r2SCAN predicts that HfCaSb₂S₂ in P4mm, #99 (at the lattice parameters of SrHfSb₂S₂) has an average nearest-neighbor distance of 2.713 Å and an avg. NN distance at the Ca site (5 neighbors) of 2.904 Å.

HSE06@PBE gives ZnSnSSe in P6̄m2, #187 (external pressure of 4 GPa) a computed bandgap of 0.7 eV.

PET-OMat-S (machine-learned potential) predicts that ordered Sn₀.₆₂₅Si₀.₃₇₅ in P4̄3m, #215 has an empirically predicted hardness HV of 4.610 GPa, a polycrystalline longitudinal elastic wave velocity vl of 4.306 km s⁻¹, a S-wave velocity of the polycrystalline material of 2.553 km s⁻¹ and a Debye temperature from elastic constants of 270.8 K.

PET-MAD-S 1.6 (machine-learned potential) predicts that HgGeBi2 in P3m1 has a softest optical mode frequency at q = 0 (negative if unstable) of 25.12 cm^-1.

PBE predicts that ordered Ga₀.₅Al₀.₅Sb in P4̄m2, #115 has a cell volume per atom of 30 Å3/atom.

SCAN gives TaSi3C2Ge2 in P3m1 a near-Fermi-level density of states (DOS, window half-width ≈ 0.2 eV) of 0.332 states/eV per atom.

PBE+D3 gives CdHgPF in P-6m2 a near-Fermi-level density of states (DOS, window half-width ≈ 0.2 eV) of 0.144 states/eV per atom.

PBE gives NiTmB₂ in Pnma, #62 a length of lattice vector a of 5.896 Å, a b of 5.139 Å and a c of 6.012 Å.

PBE gives Ca2TiRuO6 in I4/m (on the lattice of Sr2TiRuO6) an average nearest-neighbor distance of 2.089 Å and an avg. NN distance at the Ca site (12 neighbors) of 2.798 Å.

PW91 gives a free-standing 2D crystal of PtSe₂ an E_vac − E_VBM of 5.8 eV.

PBE gives Al₃B₂P₂As₃ in R3m, #160 (remark: doubtful) an effective mass of electrons of 0.15 m₀.

WC gives tetragonal WSi₂ (-2.25% [100] uniaxial strain, lateral dimensions fixed) a near-Fermi-level density of states (DOS, window half-width ≈ 0.2 eV) of 0.096 states/eV per atom, an energy difference ΔE with respect to the unstrained lattice of 9.757 meV atom⁻¹ and a longitudinal stress in uniaxial tension (+) or compression (−) of -10.40 GPa.

vdW-DF-C09 predicts that D022 Pd₃Nb has a computed bandgap of 0.0 eV.

PET-OMat-S (machine-learned potential) predicts that NiTi₂TaSi₄ in Pm, #6 has a K0 of 154 GPa.

r2SCAN gives Sn₂Si₂CGe₃ in R3m, #160 (external pressure of 1 GPa) a length of lattice vector a of 3.928 Å, a c of 39.08 Å, a density of 4.994 g cm⁻³, an average nearest-neighbor distance of 2.361 Å, a shortest Sn nearest-neighbour distance of 2.196 Å and a longest Sn bond length in the first coordination shell of 2.581 Å.

vdW-DF-C09 predicts that hcp Ag in P63/mmc has a near-Fermi-level density of states (DOS, window half-width ≈ 0.2 eV) of 0.282 states/eV per atom and a Fermi-surface average of vF of 12.77 10⁵ m/s.